First-principles data

Ba4Pd5Zn3 in Amm2
functional: r2SCAN meta-GGA
density: 7.79 g/cm³
energy above competing phases: 119 meV/atom
cohesive energy: 3.22 eV/atom
states at Fermi level: 0.45 per eV per atom

Ac2TeSeF2 in P4/nmm
functional: an optimally tuned hybrid with spin-orbit coupling
theoretical band gap: 1.81 eV